Within r2SCAN+rVV10, the 119Sn Mössbauer effect in Bi₂SnPbRb₂ (P3m1, #156) is found to have an isomer shift at Sn nuclei (CaSnO₃ or SnO₂ standard) of 2.52 mm/s, a Mössbauer quadrupole splitting of tin of 1.05 mm/s, a principal EFG component V_zz at the Sn site of -12.7 ×10²¹ V/m² and an EFG asymmetry (Sn) of 0.00.

The 119Sn Mössbauer spectrum of BaSnGe (P3m1) was studied in r²SCAN, where its isomer shift at Sn nuclei (CaSnO₃ or SnO₂ standard) equals 2.15 mm/s, its Mössbauer quadrupole splitting of tin equals 1.05 mm/s, its principal EFG component V_zz at the Sn site equals -12.7 ×10²¹ V/m² and its EFG asymmetry (Sn) equals 0.00.

Within r²SCAN, the 119Sn Mössbauer effect in SnGa₂Mg (P4/mmm, #123) is found to have an isomer shift at Sn nuclei (CaSnO₃ or SnO₂ standard) of 2.41 mm/s, a Mössbauer quadrupole splitting of tin of -0.36 mm/s, a principal EFG component V_zz at the Sn site of 4.29 ×10²¹ V/m² and an EFG asymmetry (Sn) of 0.00.

The 119Sn Mössbauer effect in SnRhLa₄ (C2/c, #15) was studied in r²SCAN, where its isomer shift at Sn nuclei (CaSnO₃ or SnO₂ standard) equals 1.86 mm/s, its Mössbauer quadrupole splitting of tin equals -0.37 mm/s, its principal EFG component V_zz at the Sn site equals 4.34 ×10²¹ V/m² and its EFG asymmetry (Sn) equals 0.40.

The 119Sn Mössbauer spectrum of La2Pd4SnGe3 (P-4m2) was studied in r²SCAN, where its isomer shift at Sn nuclei (CaSnO₃ or SnO₂ standard) equals 1.83 mm/s, its Mössbauer quadrupole splitting of tin equals 1.41 mm/s, its principal EFG component V_zz at the Sn site equals -17.0 ×10²¹ V/m² and its EFG asymmetry (Sn) equals 0.00.

The 119Sn Mössbauer spectrum of SnTe2Se (Cmcm) was studied in r2SCAN+rVV10, where its isomer shift at Sn nuclei (CaSnO₃ or SnO₂ standard) equals 3.39 mm/s, its Mössbauer quadrupole splitting of tin equals 0.17 mm/s, its principal EFG component V_zz at the Sn site equals -2.10 ×10²¹ V/m² and its EFG asymmetry (Sn) equals 0.04.

Within r²SCAN, the 119Sn Mössbauer spectrum of YCoSn (C2/m) is found to have an isomer shift at Sn nuclei (CaSnO₃ or SnO₂ standard) of 1.71 mm/s, a Mössbauer quadrupole splitting of tin of 1.55 mm/s, a principal EFG component V_zz at the Sn site of 16.3 ×10²¹ V/m² and an EFG asymmetry (Sn) of 0.99.

The 119Sn Mössbauer effect in Sn₂TaTi₅ (P-4m2, #115) was studied in r²SCAN, where its isomer shift at Sn nuclei (CaSnO₃ or SnO₂ standard) equals 1.46 mm/s, its Mössbauer quadrupole splitting of tin equals -0.08 mm/s, its principal EFG component V_zz at the Sn site equals 0.87 ×10²¹ V/m² and its EFG asymmetry (Sn) equals 0.72.

The 119Sn Mössbauer effect in SnPd₂Sr₂ (C2/c, #15) was studied in r²SCAN, where its isomer shift at Sn nuclei (CaSnO₃ or SnO₂ standard) equals 1.80 mm/s, its Mössbauer quadrupole splitting of tin equals -0.10 mm/s, its principal EFG component V_zz at the Sn site equals 1.07 ×10²¹ V/m² and its EFG asymmetry (Sn) equals 0.70.

The 119Sn Mössbauer effect in FeSn₂C₆N₆ (P-3, #147) was studied in r2SCAN+rVV10, where its isomer shift at Sn nuclei (CaSnO₃ or SnO₂ standard) equals 3.43 mm/s, its Mössbauer quadrupole splitting of tin equals 1.99 mm/s, its principal EFG component V_zz at the Sn site equals -24.0 ×10²¹ V/m² and its EFG asymmetry (Sn) equals 0.00.

Within r2SCAN+rVV10, the 119Sn Mössbauer effect in SnBaOS (Pbcm, #57) is found to have an isomer shift at Sn nuclei (CaSnO₃ or SnO₂ standard) of 2.41 mm/s, a Mössbauer quadrupole splitting of tin of 1.93 mm/s, a principal EFG component V_zz at the Sn site of -23.2 ×10²¹ V/m² and an EFG asymmetry (Sn) of 0.16.

The 119Sn Mössbauer spectrum of Y3RhIr2Ga2Sn (Amm2) was studied in r²SCAN, where its isomer shift at Sn nuclei (CaSnO₃ or SnO₂ standard) equals 1.71 mm/s, its Mössbauer quadrupole splitting of tin equals 0.07 mm/s, its principal EFG component V_zz at the Sn site equals -0.76 ×10²¹ V/m² and its EFG asymmetry (Sn) equals 0.51.

The 119Sn Mössbauer effect in Sn₂In₃PtCa₃ (P-62m, #189) was studied in r²SCAN, where its isomer shift at Sn nuclei (CaSnO₃ or SnO₂ standard) equals 1.95 mm/s, its Mössbauer quadrupole splitting of tin equals 1.84 mm/s, its principal EFG component V_zz at the Sn site equals -22.2 ×10²¹ V/m² and its EFG asymmetry (Sn) equals 0.00.

The 119Sn Mössbauer effect in SnMn₃Br₈ (R-3m, #166) was studied in r2SCAN+rVV10, where its isomer shift at Sn nuclei (CaSnO₃ or SnO₂ standard) equals 4.29 mm/s, its Mössbauer quadrupole splitting of tin equals -0.18 mm/s, its principal EFG component V_zz at the Sn site equals 2.20 ×10²¹ V/m² and its EFG asymmetry (Sn) equals 0.00.

The 119Sn Mössbauer effect in Sn₂Zn₃PtPd (P6₃/mmc, #194) was studied in r²SCAN, where its isomer shift at Sn nuclei (CaSnO₃ or SnO₂ standard) equals 1.92 mm/s, its Mössbauer quadrupole splitting of tin equals 0.17 mm/s, its principal EFG component V_zz at the Sn site equals -2.04 ×10²¹ V/m² and its EFG asymmetry (Sn) equals 0.00.

The 119Sn Mössbauer effect in SnRhV (F-43m, #216) was studied in r²SCAN, where its isomer shift at Sn nuclei (CaSnO₃ or SnO₂ standard) equals 1.51 mm/s and its Mössbauer quadrupole splitting of tin equals 0.00 mm/s.